DFT results

compound, space group, system, theory, remark, result, measured
CaMg₂Hf₉O₃ (calcium magnesium hafnium oxide), P3̄m1, -, MACE-MPA-0 (machine-learned potential), -, shear modulus (Hill average) 58.87 GPa; Young's modulus (Hill average) 150.7 GPa; elastic constant C11 198.4 GPa; elastic constant C12 76.59 GPa; elastic constant C13 67.67 GPa; elastic constant C33 207.3 GPa, -
Ti2Co3Ni2Al3, P4mm, +1.5% uniaxial strain along [100], r2SCAN, -, density of states within about 0.2 eV of the Fermi level 0.523 states/eV per atom; spin polarisation near the Fermi level 29.61 %; largest spin moment on one atom 1.270 μB, -
β-quartz GeO₂, -, -, GLLB-SC, doubtful, hole mass (harmonic mean over directions) 4.146 m_e, -
K₂TaBr₆ (potassium tantalum bromide), Fm3̄m, under uniaxial strain of +1.2% in the [110] direction, MACE-MPA-0 (machine-learned potential), -, volume 34.5 Å³ per atom, -
La-Hf-Nb-Bi compound La₆HfNbBi₁₀, P3̄1m, -, r2SCAN, -, density of states within about 0.4 eV of the Fermi level 0.436 states/eV per atom, -
V5Pt, C2/m, -, PBEsol, without LO-TO splitting, highest zone-center phonon 343 cm⁻¹, -
Cu₂SnP₂ (copper tin phosphide), P3̄m1, -, r2SCAN, -, formation energy 0.00 eV per atom, -
Cd2Hg2S3Se, Pm, -1.5% biaxial strain in the (010) plane, HSE06, -, volume 26.2 Å³ per atom, -
RhMnNi₂Se₈ (rhodium manganese nickel selenide), C2/m, 4 GPa, rVV10, not the ground state, magnetic moment 0.21 μB per atom, -
C11H24Cl6Al2Te2, P-1, -, r²SCAN+D3(BJ), -, hole mass (harmonic mean over directions) 7.556 m_e, -
CoPd2PtNi4, P4/mmm, -, SevenNet-l3i5 (machine-learned potential), -, volume 12.8 Å³ per atom, -
Rb-K-Zn-Bi compound Rb₂K₂ZnBi₂, R3̄m, -, N12, -, bulk modulus 10 GPa, -
Pb3Ge5Se2Te6, Cm, +1% uniaxial strain along [100], LAK, -, computed smallest direct gap 0.748 eV, -
double perovskite La₂ZnPtO₆, -, -, DD-RSH-CAM, -, computed smallest direct gap 4.292 eV, -
Hf-Ta-Cr compound HfTa₃Cr₄, P4/mmm, -, BLYP, -, density of states within about 0.2 eV of the Fermi level 1.311 states/eV per atom, -
Ge₂SiN₄, I4̄2d, under uniaxial strain of -2% in the [001] direction, PBEsol, -, onset of strong absorption (10 per μm) 4.465 eV; reflectance at 589 nm 17.47 %; refractive index at 589 nm 2.436; extinction coefficient at 589 nm 0.000; refractive index at 193 nm 2.887; extinction coefficient at 193 nm 1.073, -
BaPb₂P₂O₈, R3m, -, HSE06, -, computed smallest direct gap 5.132 eV, -
Ba₂TlNbO₆ (barium thallium niobium oxide), C2/m, -, MACE-MPA-0 (machine-learned potential), -, shear modulus (Hill average) 34.51 GPa; Young's modulus (Hill average) 94.11 GPa; energy relative to the I4/m structure -0.29 meV/atom; Poisson's ratio (Hill average) 0.364; longitudinal speed of sound in a polycrystal 4.770 km/s; transverse speed of sound in a polycrystal 2.208 km/s, -
SnZnO₂ (tin zinc oxide), P4mm, -, rev-vdW-DF2, -, volume 17.1 Å³ per atom, -
TiWRu₃Co₂Ni, I2₁2₁2₁, 2 GPa, r2SCAN, -, volume 12.7 Å³ per atom, -
Ba3ScAl2O9, P-3m1, on the lattice of Ba3ScFe2O9, r2SCAN, -, mean distance to the nearest neighbour 2.111 Å; mean distance from the Al site to its 6 nearest neighbours 1.937 Å, -
Sr3NiPtO6, R-3c, -, PBEsol, -, formation energy -1.95 eV per atom, -
H4NI, P4/nmm, -, rev-vdW-DF2, -, formation energy -0.51 eV per atom, "H4NI (Fm-3m): formation enthalpy = -201.4 kJ/mol, or -0.3479 eV/atom (298 K)"
C₁₈H₈N₄O₂, C2/m, 2 GPa, MACE-MPA-0+D3(BJ) (machine-learned potential), -, lowest optical phonon at the zone centre (negative if imaginary) 53.11 cm⁻¹, -